DFT results

We ran GGA-PBEsol on InGaTe₂ (I4/mcm) (ε_biax = +2.4% in the (001) plane) (remark: without LO-TO splitting) and found that its top zone-centre optical mode is 219 cm-1. We ran MACE-MPA-0 (machine-learned potential) on CaCo₂PAs (I4mm) (remark: doubtful: it relaxed to a cell whose proportions differ from the given one's by over 8%) and found that its bulk modulus B is 60 GPa. When AlBNP (Amm2) is calculated with DFT-LDA (remark: doubtful), the DOS within ~0.4 eV of EF is 0.115 states/eV per atom. When AgGa₃ (P6₃/mmc) is calculated with SevenNet-0 (machine-learned potential), the atomic volume is 18.6 Å³ per atom. When GeTiO3 (Pm-3m) is calculated with r²SCAN, the conduction-band effective mass is 0.29 mₑ. We ran PBE+U on Eu₂Cu₂RuP₄ (Ibam) and found that its maximum spin magnetic moment on a single atom is 6.700 μ_B. When C15 TaV₂ (Fd3̄m) is calculated with GGA-PBEsol, the computed energy band gap is 0.00 eV. In the lab, it shows a band gap of 0 eV (C-15, a metal, no gap). We ran HSE06@PBE on Sn4Ge4Te9S3 (P1) (-4.5% uniaxial strain along [100]) and found that its computed minimum direct band gap is 0.649 eV.